First-principles data

Si3N in Cmmm, #65 by HSEsol -> computed energy gap 0.00 eV
ordered NaHgGe0.5Sn0.5 in P-6m2, #187 by BEEF-vdW -> reflectivity at 589 nm 68.99 %, refractive index at 589 nm 2.799, extinction coefficient k at 589 nm 4.655, refractive index at 193 nm 0.565, extinction coefficient k at 193 nm 1.469
Sn4PdNiOs2Ta4 in I-4, #82, (001) in-plane biaxial strain of +3% by GGA-PBEsol -> computed energy gap 0.34 eV
Ni2W in Cmcm, #63, (001) in-plane biaxial strain of +2% by r²SCAN -> a-axis lattice constant 2.656 angstrom, unit cell dimension b 13.70 angstrom, c 4.116 angstrom, theoretical density 13.36 g cm⁻³, mean NN distance 2.520 angstrom, min. W–1NN distance 2.527 angstrom
C16H11IS in P1 by HSE06+D3 -> computed energy gap 2.33 eV
MgLa2O4 in Cmce, on the lattice of MgIn2O4 by HSE -> computed minimum direct band gap 4.465 eV, harmonic average of the effective mass of holes over crystal directions 1.353 mₑ
SnAu3 in Fm-3m, #225 by GGA-PBEsol -> mean atomic volume 18.7 A^3/atom
CuBGeS4 in I-4, #82 by GGA-PBEsol -> lowest optical phonon frequency at Γ (imaginary shown as negative) 112.0 cm^-1, average high-frequency dielectric constant 8.672, zero-frequency electronic refractive index (directional average) 2.945
cubic TaC, (111) in-plane biaxial strain of -1.2% by AM05 -> computed energy gap 0.00 eV
PdZrGe in Pnma, #62 by HISS+SOC -> mean atomic volume 16.9 A^3/atom
Mg6Te5Se in C2/m, #12 by r²SCAN -> mean atomic volume 25.3 A^3/atom
CdRbCl2Br in P4/mmm, #123, +2% [001] uniaxial strain, lateral dimensions fixed by HSE -> mean NN distance 2.880 angstrom, min. Cd–1NN distance 2.622 angstrom, d_max from Cd to its first coordination shell 2.828 angstrom
Zn2BaCs2Se4 in C2/m, #12 by PBEsol+U (remark: doubtful) -> harmonic average of the effective mass of holes over crystal directions 0.918 mₑ
In5GaSb6 in C222, +3% biaxial strain in the (010) plane by r²SCAN -> mean atomic volume 35.1 A^3/atom
BaLaAlS4 in P21/m by r²SCAN -> a-axis lattice constant 6.688 angstrom, unit cell dimension b 6.710 angstrom, c 8.551 angstrom, theoretical density 3.924 g cm⁻³, mean NN distance 2.452 angstrom, conventional-cell β 107.9 °
Ga2CuPd4Mn in P4/mmm, #123 by LDA+SOC -> magnetic moment 0.00 μ_B/atom